First-principles data

Sr2Mg2P3 (No. 12); r2SCAN; hull distance: 32 meV/atom; atomisation energy per atom: 3.60 eV atom⁻¹; mass density: 3.12 g/cc
Mg2ZnS3 (No. 9); r2SCAN; hull distance: 31 meV/atom; atomisation energy per atom: 3.71 eV atom⁻¹; mass density: 2.69 g/cc
Cu(HSeO3)2 (No. 14); r2SCAN+rVV10; hull distance: 0.0 meV/atom; atomisation energy per atom: 3.74 eV atom⁻¹; mass density: 3.97 g/cc
Ga2TiO5 (Cmcm); r2SCAN; hull distance: 43 meV/atom; atomisation energy per atom: 5.58 eV atom⁻¹; mass density: 5.00 g/cc